DFT results

[DFT (r2SCAN)] scandium trialuminide (Al3Sc) (Pm-3m, no. 221), L1_2, strain applied along the (111) plane normal, no lateral relaxation: true tensile stress at 1.2% strain = 2.41 GPa, true tensile stress at 3% strain = 5.53 GPa, true tensile stress at 6% strain = 9.59 GPa, true tensile stress at 9% strain = 12.5 GPa, true tensile stress at 12% strain = 14.6 GPa, true tensile stress at 15% strain = 15.8 GPa